First-principles data

According to HSE06 on r²SCAN geometries, shear displacement of 1/3[$\bar{1}$2$\bar{1}$0] across the (10$\bar{1}$0) slip plane in indium arsenide (No. 186) (slip between the closely spaced atomic planes, d = 1.24 Å) (remark: not checked against measurements; the cell has little or no gap) has a unstable stacking fault energy (also relaxed sideways) of 1374 mJ/m².